Calculated properties

Compound	Symmetry	System	Functional	Remark	Refr. index	Birefringence magnitude	experimental value
β-LiGaO2	-	geometry from r2SCAN plus rVV10 nonlocal correlation	r²SCAN	of the electrons alone, at long wavelengths	1.76	0.0314	refractive index = 1.7351 (single crystal, at 580 nm, least principal value)
Sr(N3)2	Fddd, No. 70	-	r²SCAN0	of the electrons alone, at long wavelengths	1.65	0.341	-
Sr5Nb4O15	P-3c1, No. 165	-	BLYP	of the electrons alone, at long wavelengths	2.18	0.153	-
antifluorite Mg2Sn	Fm-3m, No. 225	at the r2SCAN geometry	HSE	on the structure from r²SCAN, of the electrons alone, at long wavelengths	3.96	0.000	refractive index = 3.94
Ca3Ga3TaSi2O14	P321, No. 150	-	RPBE	of the electrons alone, at long wavelengths	1.86	0.0743	-
ZnWO4	P2/c, No. 13	geometry from r2SCAN plus rVV10 nonlocal correlation	r²SCAN	of the electrons alone, at long wavelengths	2.22	0.156	refractive index = 2.2
LiFePO4	Pnma	-	B3LYP	of the electrons alone, at long wavelengths	1.71	0.0211	refractive index = 1.7 (triphylite, at 589 nm, middle principal value), size of the birefringence = 0.007 (triphylite, at 589 nm)
KTaO3	Pm-3m	on the r2SCAN structure	r²SCAN with independent particles and G0W0's gap, at long wavelengths	-	2.08	0.000	refractive index = 2.24 (cubic, single crystal, at 623 nm)